HSE06 gives the carbon–niobium complex (C<sub>O</sub>–Nb<sub>Hf</sub>) in monoclinic HfO<sub>2</sub> (charge -2, spin 1/2, on the O site with 4 Hf at a mean 2.20 Å, about C1 symmetry, nucleus: Hf with 6 O at 2.06 to 2.27 Å and 1 C at 2.20 Å, 3.43 Å from the atom with the most spin) (remark: hardly checked against measurements for such a metal; the isotropic part lacks core polarization) an A<sub>iso</sub>(¹⁷⁷Hf) of 14.9 MHz and a dipolar ¹⁷⁷Hf hyperfine coupling constant T (A∥ = a<sub>iso</sub> + 2T) of -0.57 MHz.